Simulation summary

Calculations on PuLa3Rb4Se8 (No. 166) with r2SCAN+rVV10 yield a 5f orbital population per Pu atom (occupied states) of 5.3, an occupied Pu 5f band center relative to the valence band maximum of -0.58 eV, a 4p orbital population per Se atom (occupied states) of 4.8 and an occupied Se 4p band center relative to the valence band maximum of -2.06 eV.
With r2SCAN meta-GGA, we obtain for Os2MgSr3O9 (No. 164) a 5d orbital population per Os atom (occupied states) of 5.3, an occupied Os 5d band center relative to the valence band maximum of -4.78 eV, a 2p orbital population per O atom (occupied states) of 5.1 and an occupied O 2p band center relative to the valence band maximum of -3.93 eV.